At the SG4 level, a Snᵢ⁰ center in ordered Sn₀.₅Ge₀.₅ (P3m1, no. 156) (Ge-rich case, periodic cell with 36 atoms) (remark: doubtful: it includes the strain energy of another functional's geometry) shows a defect formation energy of 0.2 eV.
At the DFT-PBEsol level, a Liᵢ⁰ center in Ru₂Ba₃LiO₉ (P3̄m1, no. 164) (30-atom cell, chemical potentials of the pure elements) shows a defect formation energy of -1.1 eV.
According to MACE-MPA-0 (machine-learned potential), a V_As⁰ center (site 6 of 8) in ordered Ga₀.₂₅Al₀.₇₅As (R3m, no. 160) (48-atom cell, chemical potentials of the pure elements) has a defect formation energy of 3.4 eV.
According to PET-OMat-S (machine-learned potential), a Rh_Si⁰ center (9-fold site) in Rh₆HfSi₄ (P6̄m2, no. 187) (33-atom cell, chemical potentials of the pure elements) has a defect formation energy of 4.9 eV.
According to optPBE-vdW, a neutral Cu-on-Si antisite in Cu6InSi (Pmm2) (32-atom cell, from the pure elements) (remark: doubtful: it includes the strain energy of another functional's geometry) has a defect formation energy of 0.0 eV.
According to DFT-HSE06, a V_O⁰ center (site 9 of 10) in In₂SiO₅ (P1̄, no. 2) (32-atom cell, chemical potentials of the pure elements) has a defect formation energy of 5.2 eV.
At the DFT-PBEsol level, a neutral Ru vacancy (14-fold site) in V2MoRu3 (P4/mmm) (24-atom cell, from the pure elements) shows a defect formation energy of 1.6 eV.
According to DFT-PBEsol, a neutral O vacancy (next to 2 Hf and 1 Ti) in TiHf2NbO8 (Cmmm) (24-atom cell, from the pure elements) has a defect formation energy of 6.7 eV.
At the DFT-PBEsol level, a neutral Au vacancy in Mg4RhPd2Au (R-3m) (32-atom cell, from the pure elements) shows a defect formation energy of 1.4 eV.
At the DFT-r2SCAN level, a V_Bi⁰ center in Hf₃B₂Bi (P6₃/mmc, no. 194) (36-atom cell, chemical potentials of the pure elements) shows a defect formation energy of 1.8 eV.
According to SCAN+rVV10, a Cu_As⁰ center in CuAsO₄ (C2/c, no. 15) (36-atom cell, chemical potentials of the pure elements) (remark: doubtful: it includes the strain energy of another functional's geometry) has a defect formation energy of 6.2 eV.
According to BEEF-vdW, a V_Pt⁰ center in Al₄PtIr₃ (P4/mmm, no. 123) (32-atom cell, chemical potentials of the pure elements) has a defect formation energy of 1.8 eV.
According to DFT (LDA), a neutral Al-on-Ru antisite (site 2 of 2) in Ru3CoNi2Al6 (I4/mmm) (24-atom cell, from the pure elements) (remark: doubtful: it includes the strain energy of another functional's geometry) has a defect formation energy of 1.8 eV.
According to PET-OMat-S (machine-learned potential), a neutral Ba interstitial in Ba2Ga3Si (P-6m2) (24-atom cell, from the pure elements) has a defect formation energy of 2.6 eV.
According to r2SCAN+rVV10, a V_Ga⁰ center (next to 4 Au and 6 Cu) in Ga₄Cu₇Au₃ (P1̄, no. 2) (28-atom cell, chemical potentials of the pure elements) (remark: doubtful: it includes the strain energy of another functional's geometry) has a defect formation energy of 1.2 eV.
According to DFT-HSE06, a V_N⁰ center (1-fold site) in PbN₂S₂ (P2₁2₁2₁, no. 19) (40-atom cell, chemical potentials of the pure elements) (remark: doubtful: it includes the strain energy of another functional's geometry) has a defect formation energy of -0.2 eV.